DFT results

tantalum nitride (TaN) (P-6m2), interstitial Ar (Ar_i), lowest-energy site, Ar kicks out N and occupies its site, Ar coordinated by 6 Ta and 4 N, host N displaced off-lattice by DFT (r2SCAN) -> minimum Ar-Ta distance 2.22 Å, minimum Ar-N distance 2.24 Å, distance from Ar to the nearest ideal N lattice site (vacant) 0.23 Å